| Formula | Symmetry | Case | Functional | Result | lab value |
|---|---|---|---|---|---|
| CaCdAsH | P6₃mc | at the lattice parameters of CaCdPH | GW (G0W0 from HSE06) | calculated minimum vertical band gap 2.665 eV | - |
| Be₂CdHgSe₄ | I4̄ | - | HSE06 | calculated minimum vertical band gap 2.234 eV | - |
| brookite (TiO₂) | - | shear strain of +6.75% between the [100] and [001] directions | r2SCAN0 | calculated minimum vertical band gap 4.978 eV; E(ε) − E(0) 17.98 meV atom⁻¹; stress in shear 8.085 GPa | unstrained TiO2 (brookite, Pbca): band gap 3.1 eV |
| Ba₂RhVO₆ | Fm3̄m | - | HSE06 | calculated minimum vertical band gap 1.715 eV | - |